First-principles data

Task: estimate the PBEsol on HSE06 geometries result for Zn on Ga's site next to Zn on Ga's site in β-Ga2O3 (C2/m) (charge -1, spin 1/2, on the Ga site with 4 O at a mean 1.84 Å and the Ga site with 4 O at a mean 1.84 Å, about Cs symmetry, nucleus: Ga with 4 O at 1.83 to 1.86 Å, 3.28 Å from the atom with the most spin, mean of 2 alike) (remark: the isotropic part lacks core polarization).
Answer: ⁶⁹Ga isotropic hyperfine coupling -17.1 MHz and ⁶⁹Ga anisotropic hyperfine parameter b (A∥ = a + 2b) 0.62 MHz

Q: What does r²SCAN on HSE06 geometries give for Zn on Ga's site next to a vacancy of N in wurtzite GaN (P63mc) (charge +1, spin 1/2, about Cs symmetry, nucleus: Ga with 4 N at 1.93 to 2.00 Å, 5.28 Å from the atom with the most spin, mean of 2 alike) (remark: this charge is never the stable one; rough, as it's sensitive to the k-mesh; the isotropic part lacks core polarization; in a test radical the isotropic part was over 25% off the all-electron value)?
A: The ⁶⁹Ga isotropic hyperfine coupling is 22.2 MHz and the ⁶⁹Ga anisotropic hyperfine parameter b (A∥ = a + 2b) is 1.82 MHz.

Task: estimate the DD-PBE0 on HSE06 geometries result for Ga on P's site in zinc-blende GaP (F-43m) (charge 0, spin 1, about C3v symmetry, nucleus: Ga with 1 Ga at 2.35 Å and 3 P at 2.36 to 2.37 Å, 2.35 Å from the atom with the most spin) (remark: the ground state is unsure; the isotropic part lacks core polarization).
Answer: ⁶⁹Ga isotropic hyperfine coupling -59.0 MHz and ⁶⁹Ga anisotropic hyperfine parameter b (A∥ = a + 2b) -0.76 MHz